DFT results

Q: What does AM05 give for ordered ScIn0.5Ga0.5O3 in R3?
A: The calculated VBM–CBM gap is 3.3 eV.